Simulation summary

Q: What does HSE06 with spin–orbit coupling give for electrons in the conduction band of Nb₂P₄O₁₅ (#4) (remark: The electrons are so heavy that they may hop rather than move in bands, which the calculation assumes)?
A: The Seebeck coefficient at 300 K and a carrier concentration of 1e+21 cm⁻³ is -71 μV K⁻¹.

Task: estimate the r2SCAN meta-GGA result for Fe on amorphous SiO2 (remark: a learned potential made the glass).
Answer: unrelaxed work of separation 1.627 J m-2

Q: What does r2SCAN meta-GGA give for calcite CaCO₃ (at 300 K)?
A: The phonon frequency below which 50% of the heat is carried is 92 cm-1 and the phonon frequency below which 90% of the heat is carried is 243 cm-1.

Q: What does r2SCAN meta-GGA give for Ba₅Si₂Sb (#140)?
A: The Fermi-level DOS including spin-orbit effects is 0.02 per eV per atom.

Q: What does r2SCAN meta-GGA give for Ag2Al2TeS3 (C2)?
A: The refractive index n for polarisation along θ = 83° from z, φ = 0° from x is 2.384 and the refractive index n for polarisation along θ = 7° from z, φ = 180° from x is 2.475.

Q: What does HSE06 with spin–orbit coupling give for holes in the valence band of InS (#187)?
A: The Seebeck coefficient at 300 K and a carrier concentration of 1e+21 cm⁻³ is 29 μV K⁻¹.

Task: estimate the r2SCAN+U result for corkite (PbFe₃(PO₄)(SO₄)(OH)₆) (at 300 K).
Answer: % of heat-carrying phonon scattering from 4ph processes 20 and percentage of lattice thermal conductivity from wave-like tunnelling 33

Q: What does r2SCAN meta-GGA give for AgGaGeO₄ (#82)?
A: The Ag RMS displacement per axis at 0 K is 0.050 angstrom, the Ga RMS displacement per axis at 0 K is 0.040 angstrom, the Ge RMS displacement per axis at 0 K is 0.039 angstrom and the O RMS displacement per axis at 0 K is 0.061 angstrom.

Task: estimate the r2SCAN+rVV10 and r2SCAN result for BeSiSb₂ (#122).
Answer: electron polaron mass 0.36 m0

Task: estimate the r2SCAN meta-GGA result for LiCoAs (#129).
Answer: ε1 at 633 nm 1.5

Q: What does r2SCAN meta-GGA give for CaHfTiPt₂ (#119)?
A: The size of the Hf NMR quadrupolar coupling CQ is 1821 MHz and the highest Hf NQR frequency is 390 MHz.

Q: What does r2SCAN meta-GGA give for Pd₂AuZn₅ (#139)?
A: The EFG tensor eigenvalue Vzz for Au is 1.55 ×10²¹ V/m² and the Au quadrupolar asymmetry parameter ηQ is 0.00.

Q: What does HSE06 hybrid DFT give for Na₃GdF₇ (#1)?
A: The calculated smallest direct gap is 2.56 eV.

Q: What does r2SCAN meta-GGA give for MnCu3Au2 (Fddd)?
A: The EFG tensor eigenvalue Vzz for Au is -2.51 ×10²¹ V/m² and the Au quadrupolar asymmetry parameter ηQ is 0.24.

Q: What does r2SCAN meta-GGA give for Hf₃AlN (#63)?
A: The lowest bulk plasmon energy is 16.44 eV and the spectral width of the indefinite-permittivity range is 0.00 eV.

Q: What does r2SCAN meta-GGA give for kuksite (Pb₃Zn₃(TeO₆)(PO₄)₂)?
A: The root-mean-square displacement of lead along the c axis at 298 K is 0.107 angstrom, the root-mean-square displacement of lead perpendicular to the c axis at 298 K is 0.111 angstrom, the root-mean-square displacement of zinc along the c axis at 298 K is 0.082 angstrom, the root-mean-square displacement of zinc perpendicular to the c axis at 298 K is 0.094 angstrom, the root-mean-square displacement of phosphorus along the c axis at 298 K is 0.079 angstrom and the root-mean-square displacement of phosphorus perpendicular to the c axis at 298 K is 0.085 angstrom.